optB88-vdW predicts that TiNbGe2Si2 in No. 22 has a volume of 16 Å³ per atom.
DFT (r2SCAN) gives intermetallic Ti3MoCo2Cu2 in No. 99 a lattice constant a of 4.289 Å, a lattice constant c of 5.822 Å, a density of 7.510 g/cm³ and a mean distance to the nearest neighbour of 2.514 Å.